Computed values

## Ba4Ag2Ga (space group R-3m), neutral Ba vacancy (5-fold site), 28-atom cell, from the pure elements
DFT-r2SCAN results
ΔEf: 1.44 eV

## In5SnSb3Te (space group P1), neutral vacancy on the Sb sublattice (site 1 of 3), 30-atom supercell, elemental reference states
DFT-PBEsol results
ΔEf: 2.05 eV

## In7GaAs7Sb (space group Cm), neutral In on the As site (site 5 of 5), 32-atom supercell, elemental reference states
DFT-r2SCAN results
remark: doubtful
ΔEf: 2.19 eV

## K2NaI3 (space group Immm), neutral vacancy on the Na sublattice, 30-atom supercell, elemental reference states
DFT-PBEsol results
ΔEf: 3.69 eV

## Na2CdSnBr6 (space group R3), neutral interstitial Br, 30-atom supercell, elemental reference states
SCAN+rVV10 results
remark: doubtful: it includes the strain energy of another functional's geometry
ΔEf: 0.17 eV

## Ag8P (space group I4/mmm), neutral H interstitial, 27-atom cell, Ag-rich
DFT (LDA) results
remark: doubtful: it includes the strain energy of another functional's geometry
ΔEf: 0.15 eV

## Fe6Co4PdNi (space group P2/m), neutral N interstitial, 24-atom cell, from the pure elements
BEEF-vdW results
remark: doubtful: it includes the strain energy of another functional's geometry
ΔEf: 0.99 eV

## YLu2TaO7 (space group Cmcm), neutral Lu on the Y site, 44-atom supercell, elemental reference states
PET-OMat-S (machine-learned potential) results
ΔEf: 0.11 eV

## Hf2RhNiCu2Al2 (space group P-4m2), neutral Hf on the Rh site, 32-atom supercell, elemental reference states
DFT-HSE06 results
remark: doubtful: it includes the strain energy of another functional's geometry
ΔEf: 4.70 eV

## YGa2Sb (space group P4/mmm), neutral H interstitial, 32-atom cell, from the pure elements
DFT (LDA) results
remark: doubtful: it includes the strain energy of another functional's geometry
ΔEf: 0.74 eV

## LiSnAs (space group R-3m), neutral Sn on the Li site, 24-atom supercell, elemental reference states
DFT-r2SCAN results
ΔEf: 2.70 eV

## Zr6RhAs2 (space group P31m), neutral vacancy on the Zr sublattice (14-fold site), 27-atom supercell, elemental reference states
DFT-PBEsol results
ΔEf: 2.47 eV

## Nb2Mn3Pt (space group R-3m), neutral Mn-on-Nb antisite, 24-atom cell, from the pure elements
DFT-HSE06 results
remark: doubtful: it includes the strain energy of another functional's geometry
ΔEf: -10.65 eV

## Y2Rh3GaGe4 (space group P-4m2), neutral Ga-on-Rh antisite (4-fold site), 30-atom cell, from the pure elements
MACE-MPA-0 (machine-learned potential) results
ΔEf: 0.91 eV

## ordered InP0.75As0.25 (space group P-4m2), neutral vacancy on the P sublattice (site 1 of 2), 32-atom supercell, elemental reference states
BEEF-vdW results
remark: doubtful: it includes the strain energy of another functional's geometry
ΔEf: 2.05 eV

## Cd2Hg2Se3Te (space group P3m1), neutral Hg on the Cd site (next to 1 Se and 3 Te), 32-atom supercell, elemental reference states
DFT-r2SCAN results
ΔEf: 0.82 eV